First-principles data

- Si_2O≡Si dangling bond near the Si(001)/Al2O3 interface, 0.6 Å into the Si from interface 1, the upper (001) face of Si against Al2O3, total charge 0, reaction: Si• + HF → Si-F + H: r2SCAN+rVV10 (remark: one path at one site in one model; a route with other bond changes is lower; the released atom ends up bonded, not free; not checked against measurements) ΔE_TS vs. DB⁰ + HF(g) 0.74 eV
- a Ga dangling bond (backed by three N) near the interface of SiO2 on the polar faces of GaN, 0.7 Å into the GaN from interface 1, the Ga face, (0001), of GaN against SiO2, total charge 0, reaction: among the atoms of Ga• + HF, a step that breaks N-Ga, Ga-F and O-H and forms Ga-H, Ga-F and Ga-O: r²SCAN (remark: one path at one site in one model; a more direct path may be much lower; more than one step, with one saddle converged; not checked against measurements) ΔE_TS vs. DB⁰ + HF(g) 0.45 eV
- a Si dangling bond (backed by three Si) near the interface of Si2N2O on Si(001), 1.0 Å into the Si from interface 2, total charge 0, reaction: Si• + HF → Si-F + H: LC-ωPBE (remark: one path at one site in one model; a route with other bond changes is lower; the released atom ends up bonded, not free; an end point may not be fully relaxed; not checked against measurements) ΔE_TS vs. DB⁰ + HF(g) 1.71 eV
- DB_Si (Ge2Si back-bond configuration) near the Si0.75Ge0.25(001)/SiO2/HfO2 interface (Si0.75Ge0.25 at the in-plane lattice constant of Si), 0.6 Å into the Si0.75Ge0.25 from interface 4, the lower (001) face of Si0.75Ge0.25 against SiO2, total charge 0, reaction: Si• + HF → Si-F + H: HISS (remark: one path at one site in one model; a route with other bond changes is lower; the released atom ends up bonded, not free; not checked against measurements) ΔE_TS vs. DB⁰ + HF(g) 1.79 eV
- a Si dangling bond (backed by three C) near the interface of SiO2 on the polar faces of 4H-SiC, 0.8 Å into the 4H-SiC from interface 1, the Si face, (0001), of 4H-SiC against SiO2, total charge 0, reaction: Si• + HF → Si-F + H: r2SCAN+rVV10 (remark: one path at one site in one model; the released atom ends up bonded, not free; more than one step, with one saddle converged; not checked against measurements) ΔE_TS vs. DB⁰ + HF(g) 0.54 eV
- near-interface Si dangling bond with three N back-bonds at Si3N4 on both polar faces of Al0.25Ga0.75N, 5.1 Å into the amorphous Si3N4 from interface 2, the N face, (000-1), of Al0.25Ga0.75N against Si3N4, total charge 0, reaction: Si• + HF → Si-F + H: r2SCAN+rVV10 (remark: one path at one site in one model; a higher saddle may be missing; more than one step, with one saddle converged; not checked against measurements) ΔE_TS vs. DB⁰ + HF(g) -0.31 eV
- dangling bond on an As atom back-bonded to one As, one Ga and one In, near the interface between Al2O3 and In0.5Ga0.5As(001) terminated by As, 1.4 Å into the In0.5Ga0.5As from interface 2, the lower As-terminated (001) face of In0.5Ga0.5As against Al2O3, total charge 0, reaction: among the atoms of As• + HF, a step that breaks As-H and forms As-H: RPBE (remark: one path at one site in one model; a more direct path may be much lower; more than one step, with one saddle converged; not checked against measurements) ΔE_TS vs. DB⁰ + HF(g) 1.07 eV
- three-coordinated Si dangling-bond site (all three neighbours O) near the interface of SiO2 on a Si(001) substrate, interface model 3, 3.6 Å into the amorphous SiO2 from interface 2, total charge 0, reaction: Si• + HF → Si-F + H: HSE (remark: one path at one site in one model; the released atom ends up bonded, not free; more than one step, with one saddle converged; not checked against measurements) ΔE_TS vs. DB⁰ + HF(g) 0.77 eV
- Ge dangling bond back-bonded to three Ge atoms near the GeO2/Ge(001) interface, 1.5 Å into the Ge from interface 2, total charge 0, reaction: Ge• + HF → Ge-F + H: HISS (remark: one path at one site in one model; the released atom ends up bonded, not free; more than one step, with one saddle converged; not checked against measurements) ΔE_TS vs. DB⁰ + HF(g) 1.29 eV
- In DB (neighbors: 2 P, 1 O) near the Al2O3/InP(001) interface (In-terminated InP), 0.4 Å into the InP from interface 2, the lower cation-terminated (001) face of InP against Al2O3, total charge 0, reaction: among the atoms of In• + HF, a step that breaks In-O, In-O, Al-O and O-H and forms In-O, In-O, In-O and O-H: LC-ωPBE (remark: one path at one site in one model; a more direct path may be much lower; not checked against measurements) ΔE_TS vs. DB⁰ + HF(g) 0.35 eV
- a Si dangling bond (backed by three N) near the interface of Si3N4 on the polar faces of GaN, 5.1 Å into the amorphous Si3N4 from interface 2, the N face, (000-1), of GaN against Si3N4, total charge 0, reaction: Si• + HF → Si-F + H: HSE (remark: one path at one site in one model; a higher saddle may be missing; more than one step, with one saddle converged; not checked against measurements) ΔE_TS vs. DB⁰ + HF(g) 0.27 eV
- Si dangling bond back-bonded to three Si atoms near the HfSiO4/Si(001) interface, 0.6 Å into the Si from interface 1, the upper (001) face of Si against HfSiO4, total charge 0, reaction: Si• + HF → Si-F + H: HISS (remark: one path at one site in one model; the released atom ends up bonded, not free; more than one step, with one saddle converged; not checked against measurements) ΔE_TS vs. DB⁰ + HF(g) 0.95 eV